## InGaNAs (Pmm2)
PET-OMat-S (machine-learned potential) results
ΔEf: -0.01 eV/atom

## ordered Cd₀.₅Zn₀.₅TiO₃ (R3)
PW91 results
remark: doubtful: it includes the strain energy of another functional's geometry
ΔEf: -2.40 eV/atom

## GaSc₃O₆ (R3)
PW91 results
remark: doubtful: it includes the strain energy of another functional's geometry
ΔEf: -3.13 eV/atom

## ordered CsGeCl₁.₅Br₁.₅ (Cm)
PBEsol results
ΔEf: -1.33 eV/atom

## Na5InGe2 (P21/m)
PBE+D3 results
remark: doubtful: it includes the strain energy of another functional's geometry
ΔEf: -0.11 eV/atom

## AuCuSn2 (P-31m)
LDA results
remark: doubtful: it includes the strain energy of another functional's geometry
ΔEf: -0.15 eV/atom

## AlGa₅N₆ (P3m1)
PBE results
remark: doubtful: it includes the strain energy of another functional's geometry
ΔEf: -0.52 eV/atom

## NbTiSiGe (Pmmm)
PBEsol results
ΔEf: -0.45 eV/atom

## rock-salt YS (Fm-3m)
PBEsol results
ΔEf: -2.16 eV/atom

## zinc thiogallate (Cccm)
PET-OMat-S (machine-learned potential) results
ΔEf: -0.43 eV/atom

## GeSi₂O₆ (C222)
PBEsol results
ΔEf: -2.43 eV/atom

## Sn₂CuNi (Pnnm)
WC results
ΔEf: -0.08 eV/atom

## rhombohedral AlBiO₃ (R3c)
PBEsol results
ΔEf: -2.15 eV/atom

## Co₃Mn (Pm3̄m)
r²SCAN results
ΔEf: 0.00 eV/atom

## Zn5S4Se (R3m)
PBE results
ΔEf: -0.73 eV/atom

## Al₃B₅Sb₈ (Pm)
r²SCAN results
remark: doubtful: it includes the strain energy of another functional's geometry
ΔEf: 0.37 eV/atom

## Pb2In2O5 (Ima2)
SevenNet-0+D3(BJ) (machine-learned potential) results
ΔEf: -1.36 eV/atom

## Cu₅In₃O₄ (Pm)
TPSS results
remark: doubtful: it includes the strain energy of another functional's geometry
ΔEf: -0.35 eV/atom

## VScAs₃I₃ (Pm)
PBE+D3(BJ) results
ΔEf: -0.49 eV/atom

## ordered ScSe₀.₇₅S₀.₂₅ (Pm3̄m)
PET-OMat-S (machine-learned potential) results
ΔEf: -1.64 eV/atom

## Zr₃SnPb₂O₉ (P3̄m1)
PBE results
remark: doubtful: it includes the strain energy of another functional's geometry
ΔEf: -2.43 eV/atom

## TiOSe (F-43m)
rSCAN results
ΔEf: -1.22 eV/atom

## Mn2STe (R-3m)
SCAN results
remark: doubtful: it includes the strain energy of another functional's geometry
ΔEf: -0.59 eV/atom

## Pb₃Si₅C₄Ge₄ (Pm)
PBEsol results
ΔEf: 0.45 eV/atom